Simulation summary

formula	symmetry	functional	calculated E_gap [eV]
ordered Ba0.25Sr0.75PdTe	C2	HSE06	0.77